Computed values

When Ag impurity in NbN (P6̄m2, No. 187) (element-rich limits at μi = μi(pure element) or where a vacancy formation energy reaches zero, other compounds neglected) is calculated with r2SCAN meta-GGA (remark: this method missed its lab check), the equilibrium activation energy of diffusion by Nb vacancies, from its most stable site (Nb-rich) is 5.86 eV and the equilibrium activation energy of diffusion by Nb vacancies, from its most stable site (N-rich) is 3.20 eV.